{"compound": "Co solute atom at the [001] symmetric tilt Σ5 (310) grain boundary in face-centred cubic Cu", "system": "one Cu atom replaced by solute per 0.81 nm² of GB, 1.1 Å from the boundary plane", "method": "r2SCAN", "remark": "this method missed its lab check", "segregation energy from substitutional solution in bulk copper (negative when the solute is bound) [eV]": 0.11}